Computed values

When the (0 1 0) face of Fe6Co5Ni in Cmmm, #65 (17.8 Å film) is calculated with PBEsol, the density of states N(E) averaged over approximately EF ± 0.2 eV is 0.877 states/eV per atom, the spin polarization P close to the Fermi level is -63.61 % and the largest atomic spin magnetic moment is 2.860 Bohr magnetons.
We ran PBE on a neutral Al monovacancy (site 2 of 2) in β-AlF3 (24-atom cell) and found that its total magnetic moment per cell is 3 Bohr magnetons and its largest atomic spin magnetic moment is 0.376 Bohr magnetons.
We ran r2SCAN on the (110) surface of rock-salt BaSe in Fm-3m (9.3 Å film) and found that its calculated energy gap is 2.32 eV. In experiments on bulk BaSe (NaCl structure, Fm-3m), the band gap is 3.42 eV (2 K, indirect, X-Gamma).
We ran PBE on the (11-20) face of TaRu in R-3m, #166 (8.7 Å film) and found that its E_vac − EF is 4.00 eV.
When ordered Sc0.6In0.4N in C2/m, #12 is calculated with r2SCAN, the lattice parameter along the a axis is 10.23 angstrom, the lattice parameter b is 4.574 angstrom, the lattice parameter c is 7.217 angstrom, the calculated density is 6.026 g/cm^3, the average nearest-neighbor distance ⟨dNN⟩ is 2.247 angstrom and the conventional-cell β is 134.8 degrees.
We ran PBEsol on the (11-20) surface of MoRu in P-6m2 (6.8 Å film) and found that its E_vac − EF is 4.24 eV.
We ran r2SCAN on ordered W0.5Mo0.5Al5 in P312, #149 (remark: doubtful: it includes the strain energy of another functional's geometry) and found that its E_form is -0.23 eV atom⁻¹.
We ran r2SCAN on the (1 0 0) face of FeB-type TiSi in Pnma, #62 (13.1 Å film) (remark: doubtful: it includes the strain energy of another functional's geometry) and found that its surface energy is 2.45 J/m^2.